First-principles data

Calculations on MgPt7Ge2Bi2 in Fmmm with SG4 yield a density of electronic states g(E) within roughly 0.4 eV on either side of the Fermi level of 0.553 states/eV per atom.
With rMS-RPBEl, we obtain for substitutional S on the N site (S_N) in ordered Ta0.5Nb0.5N in P-3m1 (12.5% S-doped) a density of electronic states g(E) within roughly 0.4 eV on either side of the Fermi level of 0.331 states/eV per atom.
Calculations on In4BN2As3 in Cm with PBEsol yield a density of electronic states g(E) within roughly 0.4 eV on either side of the Fermi level of 0.170 states/eV per atom.
Calculations on palladium ditelluride in P-3m1 with WC yield a density of electronic states g(E) within roughly 0.4 eV on either side of the Fermi level of 0.487 states/eV per atom.
Calculations on Ru2Al3 in I4/mmm with HSEsol yield a density of electronic states g(E) within roughly 0.4 eV on either side of the Fermi level of 0.194 states/eV per atom.
With SOGGA, we obtain for a neutral native Pt interstitial (Pt_i) in SrLaPt2P2 in P6_3/mmc (supercell of 48 atoms) a density of electronic states g(E) within roughly 0.4 eV on either side of the Fermi level of 0.372 states/eV per atom.
Calculations on a neutral Pd vacancy (site 1 of 5) in CrPd12Bi3 in P4/mmm (32-atom cell) with r2SCAN yield a density of electronic states g(E) within roughly 0.4 eV on either side of the Fermi level of 0.572 states/eV per atom, a spin polarisation of the electronic states near the Fermi level of 28.67 %, a total spin moment per cell of 8.309 Bohr magnetons and a maximum local spin moment of 3.601 Bohr magnetons.
Calculations on Zr2Zn3 in P4/mbm with HSE06 yield a density of electronic states g(E) within roughly 0.4 eV on either side of the Fermi level of 0.301 states/eV per atom.
Calculations on Zr3TaN2 in Cmcm with PBEsol yield a density of electronic states g(E) within roughly 0.4 eV on either side of the Fermi level of 0.437 states/eV per atom.
Calculations on Sn2Si5C in Pm with PBEsol yield a density of electronic states g(E) within roughly 0.4 eV on either side of the Fermi level of 0.173 states/eV per atom.
Calculations on a neutral Se vacancy (site 6 of 6) in Cd7SnS2Se6 in Cm (32-atom cell) with PBEsol (remark: doubtful: it relaxed to a cell whose proportions differ from the given one's by over 8%) yield a density of electronic states g(E) within roughly 0.4 eV on either side of the Fermi level of 0.141 states/eV per atom.
With HSE12s, we obtain for neutral interstitial H (H_i) in Hf6Al2N in Fm-3m (supercell of 36 atoms) a density of electronic states g(E) within roughly 0.4 eV on either side of the Fermi level of 0.598 states/eV per atom.